Calculations on anti-Ruddlesden–Popper As2Ca4O (I4/mmm) with diffusion Monte Carlo on cohesion (with LDA's fixed nodes, against r2SCAN+rVV10) yield a change in cohesive energy on going from DFT to diffusion QMC of -0.33 eV atom⁻¹.
With diffusion Monte Carlo on cohesion (with LDA's fixed nodes, against r2SCAN), we obtain for Cs4TeS (P4/mmm) a change in cohesive energy on going from DFT to diffusion QMC of 0.10 eV atom⁻¹.
Calculations on CaO5Sr4 (I4/m) with diffusion Monte Carlo on cohesion (with LDA's fixed nodes, against r2SCAN) yield a change in cohesive energy on going from DFT to diffusion QMC of -0.08 eV atom⁻¹.
With diffusion Monte Carlo on cohesion (with LDA's fixed nodes, against r2SCAN+rVV10), we obtain for Be7N2O4 (P63/mmc) a change in cohesive energy on going from DFT to diffusion QMC of -0.28 eV atom⁻¹.
With diffusion Monte Carlo on cohesion (with LDA's fixed nodes, against r2SCAN+rVV10), we obtain for Sc3Zr3Si2P4S24Cl (P1) a change in cohesive energy on going from DFT to diffusion QMC of -0.21 eV atom⁻¹.
With diffusion Monte Carlo on cohesion (with LDA's fixed nodes, against r2SCAN), we obtain for anticotunnite Cs2Se a change in cohesive energy on going from DFT to diffusion QMC of 0.14 eV atom⁻¹.
With diffusion Monte Carlo on cohesion (with LDA's fixed nodes, against r2SCAN), we obtain for BaClF5 (P21/m) a change in cohesive energy on going from DFT to diffusion QMC of -0.16 eV atom⁻¹.
Calculations on O5Y2Zr (Pnma) with diffusion Monte Carlo on cohesion (with LDA's fixed nodes, against r2SCAN) yield a change in cohesive energy on going from DFT to diffusion QMC of 0.15 eV atom⁻¹.
With diffusion Monte Carlo on cohesion (with LDA's fixed nodes, against r2SCAN), we obtain for Ca4O5Sr (I4/m) a change in cohesive energy on going from DFT to diffusion QMC of -0.19 eV atom⁻¹.
With diffusion Monte Carlo on cohesion (with LDA's fixed nodes, against r2SCAN), we obtain for Be13P6Si2 (I-43m) a change in cohesive energy on going from DFT to diffusion QMC of -0.35 eV atom⁻¹.
Calculations on S2Si (P21/c) with diffusion Monte Carlo on cohesion (with LDA's fixed nodes, against r2SCAN+rVV10) yield a change in cohesive energy on going from DFT to diffusion QMC of -0.12 eV atom⁻¹.
With diffusion Monte Carlo on cohesion (with LDA's fixed nodes, against r2SCAN), we obtain for O3RbSb (R-3) a change in cohesive energy on going from DFT to diffusion QMC of 0.10 eV atom⁻¹.
Calculations on wurtzite BeTe (P63mc) with diffusion Monte Carlo on cohesion (with LDA's fixed nodes, against r2SCAN) yield a change in cohesive energy on going from DFT to diffusion QMC of -0.09 eV atom⁻¹.
Calculations on Al2SiSe (I-42d) with diffusion Monte Carlo on cohesion (with LDA's fixed nodes, against r2SCAN) yield a change in cohesive energy on going from DFT to diffusion QMC of -0.01 eV atom⁻¹.
With diffusion Monte Carlo on cohesion (with LDA's fixed nodes, against r2SCAN), we obtain for KPF6 (R-3) a change in cohesive energy on going from DFT to diffusion QMC of 0.05 eV atom⁻¹.
Calculations on AlC2NSi2 (Cmc21) with diffusion Monte Carlo on cohesion (with LDA's fixed nodes, against r2SCAN+rVV10) yield a change in cohesive energy on going from DFT to diffusion QMC of -0.12 eV atom⁻¹.
Calculations on wurtzite MgSe with diffusion Monte Carlo on cohesion (with LDA's fixed nodes, against r2SCAN+rVV10) yield a change in cohesive energy on going from DFT to diffusion QMC of -0.13 eV atom⁻¹.
Calculations on vacancy-ordered double perovskite Rb2ZrI6 (Fm-3m) with diffusion Monte Carlo on cohesion (with LDA's fixed nodes, against r2SCAN+rVV10) yield a change in cohesive energy on going from DFT to diffusion QMC of -0.05 eV atom⁻¹.
Calculations on CCs7I6N (R3) with diffusion Monte Carlo on cohesion (with LDA's fixed nodes, against r2SCAN) yield a change in cohesive energy on going from DFT to diffusion QMC of 0.13 eV atom⁻¹.
With diffusion Monte Carlo on cohesion (with LDA's fixed nodes, against r2SCAN+rVV10), we obtain for Ca2Cl2S (R-3m) a change in cohesive energy on going from DFT to diffusion QMC of -0.14 eV atom⁻¹.
Calculations on F3Mg3N (Pm-3m) with diffusion Monte Carlo on cohesion (with LDA's fixed nodes, against r2SCAN) yield a change in cohesive energy on going from DFT to diffusion QMC of -0.06 eV atom⁻¹.
Calculations on Cs2I5KLi2 (Pnma) with diffusion Monte Carlo on cohesion (with LDA's fixed nodes, against r2SCAN) yield a change in cohesive energy on going from DFT to diffusion QMC of 0.11 eV atom⁻¹.
With diffusion Monte Carlo on cohesion (with LDA's fixed nodes, against r2SCAN), we obtain for rhombohedral AlF3 a change in cohesive energy on going from DFT to diffusion QMC of 0.06 eV atom⁻¹.
Calculations on CMg4N4 (Pnma) with diffusion Monte Carlo on cohesion (with LDA's fixed nodes, against r2SCAN) yield a change in cohesive energy on going from DFT to diffusion QMC of -0.08 eV atom⁻¹.